Calculated properties

a Si dangling bond (backed by three Si) with added F near the interface of SiO2 on Si(001) (model 3), 0.9 Å into the Si from interface 2
functional: HSE
remark: one site in one model; shallow levels aren't counted; a lower structure may be missing
stable defect charge state q from VBM to CBM of Si: 0.00 e